Calculated properties

PBEsol predicts that NbSi₂ (niobium disilicide) in P6₂22 (C40 structure, uniaxial tension along [21̄1̄0], all other stress components relaxed) (remark: the same calculation in r2SCAN missed its lab check) has an ideal tensile strength (first maximum of the true stress) of 30.2 GPa.
r2SCAN gives ZnS in F-43m (in tension along [110], other stresses relaxed) (remark: this method missed its lab check) an ideal tensile strength (first maximum of the true stress) of 11.9 GPa and a σ_ideal/E of 0.120.
RPBE predicts that perfect face-centred cubic Ir (normal tension on (210) at 0 K, lateral lattice clamped, no shear, smallest repeating cell (slip-free)) (remark: not checked against measurements) has a maximum normal stress in a first-principles tensile test of 42.5 GPa.
RPBE predicts that ordered P-for-Ge substitution (1 per 16 Ge sites) in Ge (germanium) in Fd3̄m (electrically neutral R3m cell of Ge₁₅P, tensile test along [111], fully relaxed apart from the imposed strain) (remark: not checked against measurements; earlier instabilities weren't tested) has an ideal tensile strength (first maximum of the true stress) of 9.29 GPa, a nominal tensile strain at the stress maximum of 16.3 % and a relative change in ideal tensile strength (ITS) compared with the undoped material of -14.8 %.
r2SCAN predicts that ordered Ni-for-W substitution (1 per 16 W sites) in W (tungsten) in Im3̄m (W₁₅Ni cell in Pm-3m, no net charge, uniaxial-stress tension in [100], other stress components zero) (remark: not checked against measurements; earlier instabilities weren't tested) has an ideal tensile strength (first maximum of the true stress) of 26.2 GPa, a nominal tensile strain at the stress maximum of 13.5 % and a relative change in ideal tensile strength (ITS) compared with the undoped material of -18.8 %.
r2SCAN gives NiAl₃ (nickel trialuminide) in Pnma (cementite structure with lattice parameters c < a < b, uniaxial tensile stress in the [100] direction, transverse stresses relaxed) (remark: this method missed its lab check) an ideal tensile strength (first maximum of the true stress) of 13.3 GPa and a σ_ideal/E of 0.080.
r2SCAN predicts that ZrO₂ (zirconia) in Pca2₁ (polar o-phase (b < c < a setting), uniaxial tensile stress along [100], lateral stresses relaxed) (remark: this method missed its lab check; the functionals may not fail in the same way) has an ideal tensile strength (first maximum of the true stress) of 9.79 GPa and a σ_ideal/E of 0.033.
r2SCAN gives the Σ3 (111) symmetric tilt grain boundary about [11̄0] in CsCl-type RhAl (uniaxial tensile strain along the GB normal, no Poisson contraction, 0 K, 28-site bicrystal, narrowest width 4.2 Å, GB separation 12 Å, cutoff energy 450 eV) (remark: not checked against measurements; usually a few % past an instability) a maximum normal stress in a first-principles tensile test of 20.9 GPa.
RPBE predicts that ordered Y-for-Ru substitution (1 per 16 Ru sites) in Ru (ruthenium) in P6₃/mmc (electrically neutral P6̄m2 cell of Ru₁₅Y, tensile test along [0001], fully relaxed apart from the imposed strain) (remark: not checked against measurements; earlier instabilities weren't tested; the pure host has one before its peak) has an ideal tensile strength (first maximum of the true stress) of 25.6 GPa, a nominal tensile strain at the stress maximum of 15 % and a relative change in ideal tensile strength (ITS) compared with the undoped material of -35.7 %.
r2SCAN predicts that HfN (hafnium nitride) in Fm3̄m ([111] tensile deformation with full transverse and shear relaxation) (remark: this method missed its lab check; in r2SCAN an instability sets in before the peak) has an ideal tensile strength (first maximum of the true stress) of 100.1 GPa and a σ_ideal/E of 0.289.
RPBE predicts that Pd₂Si (palladium silicide) in P6̄2m (Fe₂P structure, under uniaxial tensile stress along [101̄0]) (remark: the same calculation in r2SCAN missed its lab check; the structure may change to another form before the highest stress; in r2SCAN an instability sets in before the peak) has an ideal tensile strength (first maximum of the true stress) of 11.8 GPa.
PBEsol predicts that NbAl3 in I4/mmm (D022 structure, in tension along [001], other stresses relaxed) (remark: the same calculation in r2SCAN missed its lab check; in r2SCAN an instability sets in before the peak) has an ideal tensile strength (first maximum of the true stress) of 31.5 GPa.
r2SCAN predicts that AlP (aluminum phosphide) in F4̄3m ([110] tensile deformation with full transverse and shear relaxation) (remark: this method missed its lab check) has an ideal tensile strength (first maximum of the true stress) of 19.0 GPa and a σ_ideal/E of 0.138.
r2SCAN gives TiSi2 in P6222 (C40 structure, in tension along [10-10], other stresses relaxed) (remark: this method missed its lab check) an ideal tensile strength (first maximum of the true stress) of 22.8 GPa and a σ_ideal/E of 0.070.
RPBE predicts that an ordered alloy with Si on 1 of 8 In sites in InP in F-43m (neutral In7SiP8 cell of symmetry F-43m, in tension along [111], other stresses relaxed) (remark: not checked against measurements; earlier instabilities weren't tested) has an ideal tensile strength (first maximum of the true stress) of 8.69 GPa, a nominal tensile strain at the stress maximum of 16.2 % and a relative change in ideal tensile strength (ITS) compared with the undoped material of -6.5 %.
HSE06 on r²SCAN geometries gives AlAs in F-43m (in tension along [210], other stresses relaxed) (remark: the same calculation in r2SCAN missed its lab check) an ideal tensile strength estimated at the r2SCAN peak strain of 18.0 GPa.
r2SCAN gives Ni₃Al (trinickel aluminide) in Pm3̄m (ordered fcc (L1_2), tensile axis ∥ [111], σ_ij = 0 except for the axial component) (remark: the same calculation in PBEsol missed its lab check; in PBEsol an instability sets in before the peak) an ideal tensile strength (first maximum of the true stress) of 35.6 GPa.
RPBE gives GaSb in F-43m (under a constant hydrostatic tension of 2 GPa, in tension along [111], other stresses relaxed, stress and strain counted from the hydrostatic state) (remark: not checked against measurements) an ideal tensile strength (first maximum of the true stress) of 4.88 GPa and a nominal tensile strain at the stress maximum of 11.9 %.
PBEsol predicts that a perfect crystal of bcc Mo (pulled normal to (431) at 0 K with the lateral lattice held and no shear, in its smallest cell, which allows no slip) (remark: not checked against measurements) has a maximum normal stress in a first-principles tensile test of 45.8 GPa.
RPBE gives Zn substituting for Cu at the Σ5 (210)[001] symmetric tilt grain boundary in fcc Cu (one Zn atom per 0.14 nm² of boundary, pulled along its normal at 0 K with the lateral lattice held, 30-site bicrystal 3.6 Å across at its narrowest with boundaries 12 Å apart) (remark: not checked against measurements; usually a few % past an instability) a maximum normal stress in a first-principles tensile test of 13.5 GPa.